DFT results

Formula & Space group & Case & Theory & Remark & Result \\
\hline
CrB-type vanadium monoboride & - & biaxially strained by +1.2% in the (100) plane & HSE06 & - & lowest q = 0 optical phonon frequency ν_opt (minus sign if imaginary) 261.6 1/cm \\
AuPt2 & P-3m1, #164 & - & r2SCAN & - & volume 16.0 A^3/atom \\
ordered AsSeI0.25Br0.75 & Cm, #8 & - & r2SCAN+D3(BJ) & - & theoretical band gap 1.28 eV \\
LiGaSnS4 & I-4 & - & PET-OMAD-S (machine-learned potential) & - & bulk modulus K 25 GPa \\
MoSi3C4 & Cm & - & r2SCAN & - & N(E) within ~0.2 eV of EF 0.246 states/eV per atom \\
Ga2In2BAs5 & I-4m2, #119 & uniaxial strain ε = +4.5% along [110] & HISS & - & theoretical band gap 0.72 eV \\
AgScSSe & Cm, #8 & - & optPBE-vdW & - & volume 21.3 A^3/atom \\
cobalt digermanide & Cmce, #64 & - & CHGNet 0.3.0 (machine-learned potential) & - & volume 14.7 A^3/atom \\
La2Ag & P4/mmm, #123 & - & PBEsol & - & bulk modulus K 38 GPa \\
B1 magnesium selenide & - & - & OFR2 & - & volume 19.9 A^3/atom \\
NbAg2LiSe2S2 & P2, #3 & - & PBE0 & - & theoretical band gap 2.96 eV \\
LuScInF7 & Amm2 & - & SG4 & doubtful & electron effective mass 3.95 mₑ \\
In2Au3Sc2 & R-3m, #166 & - & r2SCAN+SOC & - & theoretical band gap 0.00 eV \\
Al3Pd5 & Cmmm, #65 & - & LDA & - & theoretical band gap 0.00 eV \\
Al2Fe3Ti & P4/mmm, #123 & - & EAM (force field) & - & Hill-averaged shear modulus GH 35.38 GPa; polycrystalline Young's modulus (Hill) 93.41 GPa; elastic stiffness coefficient c11 121.8 GPa; elastic stiffness coefficient c12 78.00 GPa; elastic stiffness coefficient c13 78.56 GPa; elastic stiffness coefficient c33 86.12 GPa \\
Cr2V & Fd-3m, #227 & - & PBEsol & - & volume 12.1 A^3/atom \\